Calculated properties

| compound | symmetry | case | functional | remark | result |
|---|---|---|---|---|---|
| Al4PtRu3 | Pmmm, #47 | - | PBEsol | - | density of states within about 0.2 eV of the Fermi level 0.551 states/eV per atom; shear modulus (Hill average) 114.6 GPa; Young's modulus (Hill average) 292.5 GPa; Poisson's ratio (Hill average) 0.277; longitudinal speed of sound in a polycrystal 6.273 km/s; transverse speed of sound in a polycrystal 3.486 km/s |
| In5Cu2Ag | Cm, #8 | -0.8% isotropic strain within the (001) plane | LDA | doubtful: the k-mesh, or the interpolation on it, may be too coarse | density of states within about 0.2 eV of the Fermi level 0.336 states/eV per atom |
| ordered Ge0.9Sn0.1 | I-4, #82 | +0.8% isotropic strain within the (001) plane | r2SCAN | - | density of states within about 0.2 eV of the Fermi level 0.005 states/eV per atom; energy relative to the unstrained cell 0.970 meV/atom; mean in-plane stress, positive in tension 0.966 GPa |
| ZrRh2Cu | I4/mmm | - | PBEsol | - | density of states within about 0.2 eV of the Fermi level 0.915 states/eV per atom; mean Fermi velocity 2.579 10⁵ m/s |
| RuKF2Cl2 | P4/mmm, #123 | - | LDA | - | density of states within about 0.2 eV of the Fermi level 0.603 states/eV per atom; spin polarisation near the Fermi level -53.24 %; largest spin moment on one atom 0.804 μB |
| SiC | P-4m2, #115 | - | HSEsol | - | density of states within about 0.2 eV of the Fermi level 0.175 states/eV per atom |
| Y4AsP2Se | P2/m, #10 | - | r2SCAN | - | density of states within about 0.2 eV of the Fermi level 0.208 states/eV per atom; shear modulus (Hill average) 60.99 GPa; Young's modulus (Hill average) 148.4 GPa; Poisson's ratio (Hill average) 0.216; longitudinal speed of sound in a polycrystal 5.785 km/s; transverse speed of sound in a polycrystal 3.481 km/s |
| FeCaGe2 | Cmcm, #63 | - | r2SCAN | - | density of states within about 0.2 eV of the Fermi level 0.494 states/eV per atom; largest spin moment on one atom 2.405 μB |
| Ba4Pt2AuZn | P-6m2 | +0.8% biaxial strain in the (11-20) plane | r2SCAN+SOC | - | density of states within about 0.2 eV of the Fermi level 0.699 states/eV per atom |
| ordered Mg0.2Zn0.8Se | I4/mmm, #139 | - | GAM | - | density of states within about 0.2 eV of the Fermi level 0.242 states/eV per atom |
| Cd2STe | P4/mmm | - | r2SCAN | - | density of states within about 0.2 eV of the Fermi level 0.159 states/eV per atom; mean Fermi velocity 4.787 10⁵ m/s |
| Zr3MgN4 | Pm-3m, #221 | - | r2SCAN | - | density of states within about 0.2 eV of the Fermi level 0.162 states/eV per atom; shear modulus (Hill average) 172.7 GPa; Young's modulus (Hill average) 419.4 GPa; elastic constant C12 120.8 GPa; elastic constant C44 164.8 GPa; transverse speed of sound in a polycrystal 5.241 km/s |
| Ti6CSe2 | C2/m | -1.2% biaxial strain in the (001) plane | rMS-RPBEl | - | density of states within about 0.2 eV of the Fermi level 0.644 states/eV per atom |
| SmPt2Zn2 | P4/mmm | +1.6% biaxial strain in the (110) plane, other dimensions held | PBEsol | doubtful | density of states within about 0.2 eV of the Fermi level 2.413 states/eV per atom |
| V5Ir4Pd | P4/mmm | - | PBEsol | - | density of states within about 0.2 eV of the Fermi level 1.066 states/eV per atom |
| Ga2AuRh4Fe | P4/mmm, #123 | +1.5% isotropic strain within the (001) plane | r2SCAN | - | density of states within about 0.2 eV of the Fermi level 0.528 states/eV per atom; spin polarisation near the Fermi level -31.34 %; largest spin moment on one atom 3.405 μB; orbital moment of the most magnetic element 0.056 μB |